First-principles data

| formula | space group | method | magnetic moment [μB per atom] |
|---|---|---|---|
| LiPdCrO4 | Imma | r²SCAN+U | 0.14 |
| LiLuP2Zn | #156 | DFT-HSE06 | 0.00 |
| zinc-blende AlSb | - | HSEsol | 0.00 |
| Li2NiSnO4 | P4122 | r²SCAN+U | 0.00 |
| ScMnCo4Al2 | I41/amd | DFT-r2SCAN | 0.00 |
| K2Se3 | #71 | r²SCAN+rVV10 | 0.00 |
| BaInLa6 | #123 | DFT-r2SCAN | 0.00 |
| MgZnO2 | P-4m2 | DFT-HSE06 | 0.00 |
| GeSbSe | #164 | r²SCAN+rVV10 | 0.00 |
| CuNbSi | #62 | DFT-r2SCAN | 0.00 |
| O6SSi3 | #35 | r²SCAN+rVV10 | 0.00 |
| AsInPt3 | #187 | r²SCAN+rVV10 | 0.00 |
| La17O48Sc15 | #2 | DFT-r2SCAN | 0.00 |
| RaS3Ti | #194 | r²SCAN+rVV10 | 0.00 |
| AlCa3O | #221 | DFT-PBEsol | 0.09 |
| Ir2O8Sr3 | #11 | DFT-r2SCAN | 0.00 |